PBEsol run on Ba2Zn2SiAl (P-6m2), on the lattice of Ba2Zn2SiSn finished: mean density of states in a window of roughly ±0.2 eV centred on EF = 0.634 states/eV per atom, ħω_p (directional average) = 3.113 eV, Drude plasma frequency for light polarized in the basal plane = 3.746 eV, ħω_p,c = 1.004 eV, directionally averaged resistivity–mean free path product = 24.52 10⁻¹⁶ Ω m², resistivity–mean free path product in the basal plane = 17.33 10⁻¹⁶ Ω m²